1. GeHfN₈Si₄ (R3m), -3% biaxial strain in the (10-10) plane: optB88-vdW hole eff. mass (directional harmonic avg.) 0.781 mₑ
2. RbLaHf2S6 (P4/mmm): GGA-PBE hole eff. mass (directional harmonic avg.) 0.694 mₑ
3. cubic perovskite F₃RbZn (Pm3̄m), +2% biaxial strain in the (110) plane: GGA-PBE (remark: doubtful) hole eff. mass (directional harmonic avg.) 1.317 mₑ
4. As₄Ba₈H₂O (I4/mmm): r2SCAN meta-GGA hole eff. mass (directional harmonic avg.) 0.436 mₑ, Hill shear modulus 20.28 GPa, Hill-averaged Young's modulus 51.80 GPa, single-crystal elastic constant C11 70.19 GPa, single-crystal elastic constant C12 25.56 GPa
5. AuCuO₈Re₂ (I4̄): GGA-PBEsol (remark: doubtful) hole eff. mass (directional harmonic avg.) 2.807 mₑ
6. ordered Sb₂S₁.₅Se₁.₅ (P2₁/m), +1% biaxial strain in the (001) plane, other dimensions held: r²SCAN+D3(BJ) hole eff. mass (directional harmonic avg.) 0.941 mₑ, energy relative to the unstrained structure 1.298 meV/atom, mean biaxial stress (tension positive) 0.858 GPa
7. GeHf₂O₈Zr (Amm2): GGA-PBE (remark: doubtful) hole eff. mass (directional harmonic avg.) 1.906 mₑ
8. SrPbZrSnO6 (I-4): GGA-PBE (remark: doubtful) hole eff. mass (directional harmonic avg.) 2.000 mₑ
9. BrLiNiO₆ (P312): PW91 (remark: doubtful) hole eff. mass (directional harmonic avg.) 5.918 mₑ
10. BiLiO₆Te (Imma): GGA-PBEsol hole eff. mass (directional harmonic avg.) 2.652 mₑ
11. ilmenite MgO₃Sn, -1.5% biaxial strain in the (0001) plane: WC hole eff. mass (directional harmonic avg.) 1.826 mₑ, energy relative to the unstrained structure 5.590 meV/atom, mean biaxial stress (tension positive) -5.254 GPa
12. InCrBr3 (P21/c), -1.5% biaxial strain in the (001) plane, other dimensions held: rev-vdW-DF2 (remark: doubtful: the gap is so narrow that the bands may be inverted) hole eff. mass (directional harmonic avg.) 1.479 mₑ
13. ordered BaZr₀.₅Hf₀.₅O₃ (P4/mmm): DFT-LDA (remark: doubtful) hole eff. mass (directional harmonic avg.) 1.156 mₑ
14. BiO₆Sn₂Ta (Pmm2): vdW-DF-C09 (remark: doubtful) hole eff. mass (directional harmonic avg.) 1.806 mₑ
15. AlGa₂LuO₆ (R3): GGA-PBEsol hole eff. mass (directional harmonic avg.) 1.957 mₑ
16. Ca2NF (P-3m1): DFT-LDA (remark: doubtful) hole eff. mass (directional harmonic avg.) 4.044 mₑ